First-principles data

compound & case & method & shortest Hf-O bond distance [Å] & d_max(Hf–O) [Å] & hafnium–hydrogen bond length [Å] \\
\hline
hydroxyl-covered monoclinic HfO2(-111) with OH densities of 2.3 nm⁻² (terminal) and 2.3 nm⁻² (bridging) & surface Hf atom (bonded to 6 O and H; 1.6 Å below the adsorbate-free surface's top heavy atom) beside intact adsorbed SiHMe3, adsorption density 0.76 nm⁻² & r²SCAN+rVV10 & 2.02 & 2.24 & 2.17 \\